Computed values

Crystal & Space group & Theory & Result & measured \\
\hline
CdZn4Be3Se8 & Cmm2, #35 & DFT (r2SCAN) & average volume per atom 21.2 Å3/atom & - \\
WO3 & P212121, #19 & r2SCAN+U & calculated minimum vertical gap between the valence and conduction bands 3.49 eV & WO3 (P21/c): smallest direct gap = 3.5 eV (direct optical gap, photoelectrochemical) \\
Li5Be4Mo8Si12N32 & C2/m, #12 & r2SCAN+rVV10 & density 4.60 g/cm^3; energy above the convex hull of competing phases 70 meV per atom; cohesive energy per atom 5.74 eV atom⁻¹; DOS(EF) 0.12 per eV per atom & - \\
SrPb6Cu2Se2S6 & P1, #1 & DFT (r2SCAN) & average volume per atom 25.5 Å3/atom & - \\